Simulation summary

Si substituting for Al (site 1 of 4) in In4Al4As5Sb3 (Cm) (12.5% Si) was studied in hybrid DFT (HSE06), where its calculated maximum bandgap in the neighbourhood of the Fermi energy equals 0.214 eV and its calculated E_LUMO − E_HOMO equals 0.000 eV. Within DD-RSH-CAM, P-site Cl in chalcopyrite cadmium germanium phosphide (I4̄2d) (substitution level 1/16) is found to have a calculated maximum bandgap in the neighbourhood of the Fermi energy of 1.142 eV and a calculated E_LUMO − E_HOMO of 1.142 eV. Experimentally, undoped CdGeP2 (chalcopyrite, I-42d) has a band gap of 1.72 eV (298 K, direct).